Ba$_4$O$_3$ (space group P$\bar{4}$3m)
functional: PET-OMat-S+D3(BJ) (machine-learned potential)
remark: without LO-TO splitting
top optical phonon: 329 cm⁻¹

L12 AlPt$_3$
functional: LDA
remark: without LO-TO splitting
top optical phonon: 225 cm⁻¹

AgAlZr$_2$ (space group P4/mmm)
functional: r2SCAN
remark: without LO-TO splitting
top optical phonon: 302 cm⁻¹

AsGa$_2$In$_2$P$_3$ (space group R3m), at 0.5 GPa
functional: SOGGA
remark: without LO-TO splitting
top optical phonon: 469 cm⁻¹

Cs$_2$F$_2$H$_4$K$_3$Na (space group C2), +0.5% (001) biaxial strain
functional: r2SCAN
remark: without LO-TO splitting
top optical phonon: 891 cm⁻¹

Al$_3$As$_3$InN (space group Pm)
functional: r2SCAN
remark: without LO-TO splitting
top optical phonon: 619 cm⁻¹

CsZnAs (space group P63/mmc)
functional: PET-OMAD-S (machine-learned potential)
remark: without LO-TO splitting
top optical phonon: 235 cm⁻¹

Nb3CrC4 (space group Pm-3m), -1% biaxial strain in the (001) plane
functional: PET-OMat-S (machine-learned potential)
remark: without LO-TO splitting
top optical phonon: 599 cm⁻¹